Calculated properties

At the r2SCAN+rVV10 level, the rhombohedral PtCoO₂(01-12)/cubic BAs(110) interface (remark: this method failed a lab check: work of separation) shows a work of separation of 1.57 J/m².

According to r2SCAN+rVV10, the cubic TiN(100)/cubic SrO(100) interface has a shortest distance across of 1.87 Å and an interface dipole of 1.55 eV.

According to r2SCAN+rVV10, P42/mnm MoO2(100) on F-43m ZnS(110) (remark: this method failed a lab check: work of separation) has a work of separation of 0.194 J/m².

At the r2SCAN+rVV10 level, the rhombohedral Al₂O₃(0001)/orthorhombic RuGa₂(001) interface shows a work of separation of 1.47 J/m², a shortest distance across of 2.49 Å and an interface dipole of -0.868 eV.

At the r2SCAN+rVV10 level, Fm-3m BaSe(100) on Pmc21 AlInN2(010) [wurtzite (10-10)] shows a work of separation of 0.762 J/m², a shortest distance across of 2.78 Å and an interface dipole of -0.879 eV.

According to r2SCAN+rVV10, the orthorhombic Li₃PO₄(110)/orthorhombic ZnSiN₂(100) interface, fit 4 has a work of separation of 1.21 J/m², a shortest distance across of 1.76 Å and an interface dipole of -2.03 eV.

According to HSE06+SOC, In0.5Al0.0625Ga0.4375As/In0.125Al0.625Ga0.25As0.4375Sb0.5625 on InP(001) has an electron barrier from the first layer into the second of 0.959 eV, a hole barrier from the first layer into the second of -0.293 eV, a calculated first layer's gap of 0.742 eV and a calculated second layer's gap of 1.41 eV.

According to DFT-r2SCAN, the SrSi/Si(110) metal-semiconductor junction has an interface energy of 0.686 J/m².

At the r2SCAN+rVV10 level, the hexagonal MgTe(10-10)/cubic Na₂Te(111) interface shows a work of separation of 0.367 J/m², a shortest distance across of 2.93 Å and an interface dipole of 1.85 eV.

According to DFT-r2SCAN, ZrTa3Re4 [P4/mmm] has a bulk modulus of 271 GPa.

At the r2SCAN+rVV10 level, the hexagonal NbAu₂(10-10)/orthorhombic AlGaN₂(010) [wurtzite (10-10)] interface, fit 2 shows a shortest distance across of 1.99 Å and an interface dipole of 0.312 eV.

According to r2SCAN+rVV10 with HSE06 band edges, P42/mnm MgF2(110) on P42/nmc HfO2(100) has a valence offset (film less substrate) of -2.95 eV and a conduction offset (film less substrate) of 0.378 eV.